{"compound": "H-terminated Ge(100)-(2×1) (one H per dimer atom)", "system": "etch step (*Ge)2(*GeH)Ge• + FNO(g) → (*Ge)2(*GeH)GeF + NO(g) (the dangling bond taking F from FNO), simulation cell of 1.28 nm²", "method": "r2SCAN+rVV10", "new Ge-F bond length in the product [Å]": 1.77}